{"compound": "clean Mo(110) surface", "system": "Si atom (bonded to 2 H and 2 N, and to 4 Mo of the surface) of intact adsorbed SiH2(NEt2)2, areal coverage of 0.65 per square nanometer", "method": "r²SCAN+rVV10", "remark": "at best metastable, as a reacted form is lower", "Si-H bond length (min) [Å]": 1.67, "maximum bond distance r_max(Si–H) [Å]": 1.68, "silicon–nitrogen bond length [Å]": 1.81, "closest Si–Mo contact distance to the surface [Å]": 2.49, "length of the longest bond from silicon to surface molybdenum [Å]": 2.89, "perpendicular height above the outermost heavy atom of the adsorbate-free substrate [Å]": 1.9}
{"compound": "clean Cu(111) surface", "system": "Si atom (bonded to 3 H and N, and to 2 Cu of the surface) of intact adsorbed SiH3(NEt2), areal coverage of 1.14 per square nanometer", "method": "r²SCAN+rVV10", "Si-H bond length (min) [Å]": 1.49, "maximum bond distance r_max(Si–H) [Å]": 1.67, "silicon–nitrogen bond length [Å]": 1.79, "Si–Cu(surf) bond length [Å]": 2.32, "perpendicular height above the outermost heavy atom of the adsorbate-free substrate [Å]": 1.9}